DFT results

PET-OMAD-S (machine-learned potential) gives a neutral Se-site vacancy (site 4 of 8) in triclinic Ta₃MoSe₈ (P1, No. 1) (vs. pure elements, 24 atoms/cell) (remark: doubtful: it includes the strain energy of another functional's geometry) a defect formation enthalpy ΔHf of 2.91 eV.
DFT (r2SCAN) gives a neutral Ga-on-Sc antisite in Sc2Ga2SiO8 (C2/m) (39-atom cell, from the pure elements) (remark: doubtful: it includes the strain energy of another functional's geometry) a defect formation enthalpy ΔHf of 3.97 eV.
DFT (r2SCAN) predicts that a neutral N-site vacancy (next to 1 Al and 3 Ga) in orthorhombic AlGa₂N₃ (Imm2, No. 44) (vs. pure elements, 30 atoms/cell) has a defect formation enthalpy ΔHf of 4.59 eV.
MACE-MPA-0 (machine-learned potential) gives a neutral S vacancy (site 1 of 2) in TaS2 (R-3m) (24-atom cell, S-rich) (remark: doubtful: it includes the strain energy of another functional's geometry) a defect formation enthalpy ΔHf of 2.84 eV.
DFT-LDA predicts that a neutral C-on-N antisite defect (site 1 of 2) in trigonal Ta₆CN₂ (P312, No. 149) (vs. pure elements, 27 atoms/cell) has a defect formation enthalpy ΔHf of 1.78 eV.
PBE+D4 predicts that a neutral Cd-site vacancy in cadmium telluride (32-atom simulation cell, Te-rich chemical potentials) (remark: doubtful: it includes the strain energy of another functional's geometry) has a defect formation enthalpy ΔHf of 1.68 eV.
MACE-MPA-0 (machine-learned potential) predicts that a neutral O vacancy (site 1 of 2) in Rb3TaO8 (I-42m) (24-atom cell, from the pure elements) has a defect formation enthalpy ΔHf of 0.13 eV.
DFT (PBE) predicts that a neutral Ga-on-Tl antisite in ZnTlGaO4 (R3m) (28-atom cell, from the pure elements) has a defect formation enthalpy ΔHf of -2.51 eV.
DFT (PBE) predicts that neutral interstitial O in rutile vanadium dioxide (P4₂/mnm, No. 136) (24-atom simulation cell, O-rich chemical potentials) (remark: doubtful: it includes the strain energy of another functional's geometry) has a defect formation enthalpy ΔHf of 2.55 eV.
MACE-MPA-0 (machine-learned potential) gives a neutral Si-site vacancy in monoclinic Ge₃Si (C2/m, No. 12) ((112̄0) biaxial strain ε = +1%, 32-atom cell, Si-rich limit) a defect formation enthalpy ΔHf of 1.94 eV.
DFT (PBEsol) gives neutral interstitial C in monoclinic Sn₂Si₄C₅Ge (Cm, No. 8) (vs. pure elements, 36 atoms/cell) a defect formation enthalpy ΔHf of 3.65 eV.
PBE+D3 gives a neutral Si-site vacancy in hexagonal lutetium disilicide (P6/mmm, No. 191) (36-atom simulation cell, Si-rich chemical potentials) (remark: doubtful: it includes the strain energy of another functional's geometry) a defect formation enthalpy ΔHf of -0.54 eV.
DFT (PBEsol) gives a neutral Nb-site vacancy in rhombohedral TaNbC₂ (R3̄m, No. 166) (vs. pure elements, 28 atoms/cell) (remark: doubtful: it includes the strain energy of another functional's geometry) a defect formation enthalpy ΔHf of 4.47 eV.
PW91 gives a neutral Nb-site vacancy in rhombohedral Cu₃NbSe₃S (R3m, No. 160) (vs. pure elements, 32 atoms/cell) (remark: doubtful: it includes the strain energy of another functional's geometry) a defect formation enthalpy ΔHf of 5.33 eV.
DFT (PBE) predicts that a neutral Ag-site vacancy (next to 6 Br) in trigonal Ag₃IBr₂ (P3̄m1, No. 164) (vs. pure elements, 24 atoms/cell) has a defect formation enthalpy ΔHf of 0.23 eV.
PET-OMAD-S (machine-learned potential) gives a neutral Ge-site vacancy in rhombohedral Ru₄GeSi₃ (R3, No. 146) (vs. pure elements, 32 atoms/cell) a defect formation enthalpy ΔHf of 2.52 eV.